Task: estimate the PBEsol result for CaZn2O3 [P3m1] (at 12 GPa) (remark: without LO-TO splitting).
Answer: highest optical phonon frequency at Γ 648 cm⁻¹

Q: What does r2SCAN+D3(BJ)-ATM give for AuK₃Cs₂O₂Te [P4̄m2, tetragonal] (remark: without LO-TO splitting)?
A: The highest optical phonon frequency at Γ is 581 cm⁻¹.

Task: estimate the HSE12 result for Au₄TiMg [Cmmm, orthorhombic] (remark: without LO-TO splitting).
Answer: highest optical phonon frequency at Γ 266 cm⁻¹

Q: What does r2SCAN give for AlCd₂CuTe₄ [I4̄2m, tetragonal] (remark: without LO-TO splitting)?
A: The highest optical phonon frequency at Γ is 297 cm⁻¹.

Q: What does MACE-MPA-0 (machine-learned potential) give for PdFe₃ [Immm, orthorhombic] (remark: without LO-TO splitting)?
A: The highest optical phonon frequency at Γ is 243 cm⁻¹.

Q: What does PBEsol give for Ir4Al5 [P-1] (remark: doubtful: it relaxed to a cell whose proportions differ from the given one's by over 8%; without LO-TO splitting)?
A: The highest optical phonon frequency at Γ is 418 cm⁻¹.

Q: What does PBEsol give for YGaBr6 [Fm-3m] (remark: without LO-TO splitting)?
A: The highest optical phonon frequency at Γ is 215 cm⁻¹.

Q: What does PET-OMAD-S+D3(BJ) (machine-learned potential) give for KCdCl2Br [P4/mmm] (remark: without LO-TO splitting)?
A: The highest optical phonon frequency at Γ is 276 cm⁻¹.

Q: What does MACE-MPA-0 (machine-learned potential) give for TiCo2NiSi5 [P3m1] (remark: without LO-TO splitting)?
A: The highest optical phonon frequency at Γ is 351 cm⁻¹.

Task: estimate the PBEsol result for ordered FeAl₁.₅Ga₀.₅ [C2, monoclinic] (remark: without LO-TO splitting).
Answer: highest optical phonon frequency at Γ 483 cm⁻¹

Q: What does PBEsol give for NaCd2AlTe4 [I-42m] (remark: without LO-TO splitting)?
A: The highest optical phonon frequency at Γ is 307 cm⁻¹.

Q: What does MACE-MPA-0 (machine-learned potential) give for Cu₂Ru [Cmcm, orthorhombic] (remark: without LO-TO splitting)?
A: The highest optical phonon frequency at Γ is 217 cm⁻¹.

Q: What does SevenNet-0 (machine-learned potential) give for CuAgHgSnTe4 [I-4] (remark: without LO-TO splitting)?
A: The highest optical phonon frequency at Γ is 157 cm⁻¹.

Q: What does PET-MAD-S 1.6+D3(BJ) (machine-learned potential) give for C₁₄H₁₄N₄O₆ [P1̄, triclinic] (under uniaxial strain of +3% in the [100] direction, other dimensions fixed) (remark: without LO-TO splitting)?
A: The highest optical phonon frequency at Γ is 3456 cm⁻¹.

Task: estimate the r2SCAN result for Ag7Cu [Cmmm] (remark: without LO-TO splitting).
Answer: highest optical phonon frequency at Γ 171 cm⁻¹

Task: estimate the vdW-DF result for ordered Hg₀.₅Mg₀.₅Se [R3m, rhombohedral] (remark: without LO-TO splitting).
Answer: highest optical phonon frequency at Γ 258 cm⁻¹